With r2SCAN+rVV10, we obtain for H2S adsorption on fluorinated bixbyite In2O3(111), bridging F coverage 3.4 nm⁻² (coverage 0.56 per nm², intact) (remark: at best metastable, as a reacted form is lower in r2SCAN+rVV10) a shortest bond from adsorbate S to surface In of 2.73 Å, a shortest hydrogen bond (S-H···F, from the adsorbate's H to the acceptor) of 1.68 Å and a largest change in S-H bond length on adsorption of 0.039 Å.